Compound	Case	Functional	Remark	Ionization energy [eV]
MnAs$_{2}$F$_{12}$	neutral F vacancy ($\mathrm{V_{F}}$) (site 5 of 6) in a sheet, 45 atoms per supercell	hybrid DFT (HSE06)	doubtful	8.1